Computed values

compound  system  functional  remark  stable charge across the gap of Si0.75Ge0.25 [e]
a Si dangling bond (backed by two Ge and one Si) with added OH near the interface of HfO2/SiO2 on Si0.75Ge0.25(001) strained to Si  0.6 Å into the Si0.75Ge0.25 from interface 4, the lower (001) face of Si0.75Ge0.25 against SiO2  r²SCAN  one site in one model; shallow levels aren't counted; a lower structure may be missing  0.00